Simulation summary

Tl2AlF5 in Cmcm, In substituting for Tl, 1 in 8 by HSE06 => lattice constant a 9.301 Å, lattice constant b 9.267 Å, lattice constant c 7.363 Å, mean distance from the doped site to its 10 nearest neighbours 3.108 Å, change in volume per atom 4.021 %
Ti3Si in Cmcm, Bi substituting for Si, 1 in 8 by r2SCAN (remark: doubtful: the cells may differ in a second way, such as a distortion that only some of them made, so their differences needn't come from the stated change) => lattice constant a 6.074 Å, lattice constant b 9.219 Å, lattice constant c 4.542 Å, mean distance from the doped site to its 12 nearest neighbours 2.915 Å, change in volume per atom 2.886 %
Mg$_{2}$SiO$_{4}$ in Cmc2$_{1}$, gallium incorporated on the silicon sublattice, sublattice concentration 1/6 by r2SCAN => lattice constant a 2.777 Å, lattice constant b 9.444 Å, lattice constant c 9.443 Å, mean distance from the doped site to its 6 nearest neighbours 1.974 Å, change in volume per atom 2.025 %
InGa$_{3}$AsSb$_{3}$ in R3m by r2SCAN => lattice constant a 4.333 Å, lattice constant c 42.62 Å, density 5.494 g/cm³, mean distance to the nearest neighbour 2.608 Å, shortest distance between two atoms 2.461 Å
V$_{3}$S$_{5}$ in P$\bar{1}$, hafnium incorporated on the vanadium sublattice (site 2 of 4), sublattice concentration 1/12 by PBEsol => lattice constant a 5.616 Å, lattice constant b 6.624 Å, lattice constant c 7.886 Å, mean distance from the doped site to its 6 nearest neighbours 2.464 Å, change in volume per atom 2.469 %
Ti4GeSi in P4/mcc by r2SCAN => lattice constant a 6.158 Å, lattice constant c 4.996 Å
chalcopyrite-type ZnSnSb$_{2}$, magnesium incorporated on the zinc sublattice, sublattice concentration 1/10 by r2SCAN => lattice constant a 6.329 Å, lattice constant c 12.72 Å, mean distance from the doped site to its 4 nearest neighbours 2.785 Å, change in volume per atom 0.994 %
BaYIn$_{2}$ in P4/mmm, calcium incorporated on the barium sublattice, sublattice concentration 1/8 by r2SCAN => lattice constant a 3.970 Å, lattice constant c 8.006 Å, mean distance from the doped site to its 14 nearest neighbours 3.758 Å, change in volume per atom -1.493 %
BaMg$_{2}$Ga$_{6}$ in Immm, indium incorporated on the gallium sublattice (3-fold site), sublattice concentration 1/24 by r2SCAN => lattice constant a 4.346 Å, lattice constant b 7.716 Å, lattice constant c 12.02 Å, mean distance from the doped site to its 3 nearest neighbours 2.640 Å, change in volume per atom 1.678 %
KRhSe2 in R-3m by r2SCAN => lattice constant a 3.854 Å, lattice constant c 21.35 Å
TlSnGaF$_{6}$ in P3 by r2SCAN => lattice constant a 5.688 Å, lattice constant c 5.280 Å
MnGaB in Cmmm by r2SCAN => lattice constant a 2.813 Å, lattice constant b 16.40 Å, lattice constant c 2.805 Å, density 6.953 g/cm³, mean distance to the nearest neighbour 2.060 Å, shortest distance between two atoms 1.720 Å
beta-Al$_{2}$TiO$_{5}$, tungsten incorporated on the titanium sublattice, sublattice concentration 1/6 by r2SCAN => lattice constant a 3.591 Å, lattice constant b 9.372 Å, lattice constant c 9.746 Å, mean distance from the doped site to its 6 nearest neighbours 2.021 Å, change in volume per atom 1.010 %
MnNi$_{6}$Sb in P$\bar{6}$m2 by PBEsol (remark: not the ground state) => lattice constant a 5.104 Å, lattice constant c 4.131 Å
Zr$_{4}$CN$_{3}$ in P$\bar{1}$ by r2SCAN => lattice constant a 3.266 Å, lattice constant b 7.299 Å, lattice constant c 8.642 Å
Ba$_{4}$SrB$_{3}$N$_{6}$ in Im$\bar{3}$m, cesium incorporated on the barium sublattice, sublattice concentration 1/8 by r2SCAN => lattice constant a 8.045 Å, mean distance from the doped site to its 6 nearest neighbours 3.112 Å, change in volume per atom 1.521 %